Crystal & Space group & System & Method & Result \\
\hline
rutile SnO2 & P42/mnm & interstitial O & DD-RSH-CAM & ZPL energy for electron capture by the +1 charge state 2.23 eV; Franck–Condon shift for electron capture at charge +1 1.73 eV; average phonon energy for electron capture in charge state +1 105 meV; classical electron capture barrier for charge state +1 0.04 eV \\
Al2Se3 & Cc & substitutional titanium impurity at the aluminum site (Ti_Al), Wyckoff position 4a (0, 0.07, 0) & r²SCAN with HSE06 band edges & ZPL energy for electron capture by the +1 charge state 2.11 eV; Franck–Condon shift for electron capture at charge +1 0.27 eV; average phonon energy for electron capture in charge state +1 36 meV; lower bound on the Huang–Rhys factor S for electron capture in charge state +1 7.5; classical electron capture barrier for charge state +1 3.16 eV; vertical emission energy for radiative electron capture by the +1 state 1.84 eV \\